Calculated properties

Task: estimate the PET-MAD-S 1.6 (machine-learned potential) result for rocksalt indium(III) arsenide [No. 225] (-1.5% uniaxial deformation along [110]).
Answer: energy relative to the unstrained structure 0.998 meV/atom and longitudinal stress in uniaxial tension (+) or compression (−) -0.978 GPa

Q: What does r²SCAN give for BaS₃ (barium trisulfide) [No. 113] (under biaxial strain of +1.5% in the (001) plane)?
A: The energy relative to the unstrained structure is 2.690 meV/atom and the average in-plane stress (tensile positive) is 1.228 GPa.

Task: estimate the WC result for RbYS₂ [No. 194] (under biaxial strain of +2.25% in the (10-10) plane).
Answer: energy relative to the unstrained structure 7.650 meV/atom and average in-plane stress (tensile positive) 1.973 GPa

Task: estimate the PET-MAD-S 1.6 (machine-learned potential) result for Ti4Ta4CrMo [P-1] (-3.6% biaxial strain in the (001) plane, other dimensions held).
Answer: energy relative to the unstrained structure 43.97 meV/atom and average in-plane stress (tensile positive) -12.42 GPa

Q: What does LDA give for Ti₃AuN [No. 221] (under biaxial strain of +3% in the (001) plane) (remark: doubtful)?
A: The energy relative to the unstrained structure is 27.43 meV/atom and the average in-plane stress (tensile positive) is 10.63 GPa.

Task: estimate the PBE0 result for Ga₅PAsSb₃ [No. 160] (+1% uniaxial deformation along [11-20]).
Answer: energy relative to the unstrained structure 0.913 meV/atom and longitudinal stress in uniaxial tension (+) or compression (−) 1.098 GPa

Task: estimate the rigid-ion Morse (force field) result for 3R-copper(I) aluminate (under biaxial strain of -2% in the (11-20) plane).
Answer: energy relative to the unstrained structure 14.38 meV/atom and average in-plane stress (tensile positive) -12.22 GPa

Q: What does GGA-PBEsol give for Sr₃Sc₂O₆ [No. 139] (under biaxial strain of +1.2% in the (001) plane)?
A: The energy relative to the unstrained structure is 3.069 meV/atom and the average in-plane stress (tensile positive) is 2.743 GPa.

Q: What does WC give for CdHgSTe [Pmm2] (+1.6% biaxial strain in the (001) plane, other dimensions held)?
A: The energy relative to the unstrained structure is 5.020 meV/atom and the average in-plane stress (tensile positive) is 1.611 GPa.

Task: estimate the r²SCAN result for rocksalt zinc(II) oxide [No. 225] (-0.75% uniaxial deformation along [001]).
Answer: energy relative to the unstrained structure 0.243 meV/atom and longitudinal stress in uniaxial tension (+) or compression (−) -1.048 GPa

Q: What does r²SCAN give for MoSiGe [No. 153] (under biaxial strain of -0.75% in the (0001) plane)?
A: The energy relative to the unstrained structure is 1.892 meV/atom and the average in-plane stress (tensile positive) is -2.908 GPa.

Task: estimate the PET-OMAD-S (machine-learned potential) result for NaScAg₂Cl₆ [No. 146] (under biaxial strain of +0.75% in the (0001) plane).
Answer: energy relative to the unstrained structure 0.392 meV/atom and average in-plane stress (tensile positive) 0.342 GPa